formula & space group & case & functional & remark & binding energy (positive if they attract) [eV] \\
\hline
Cu & Fm-3m & Al-S pair (Al on Cu's site and S on Cu's site), 108-site supercell, pair separation 3.72 Å, lattice-site separation 3.57 Å, 4 common host neighbors & r2SCAN & this method missed its lab check on indium's pairs in Cu and Ag & -0.024 \\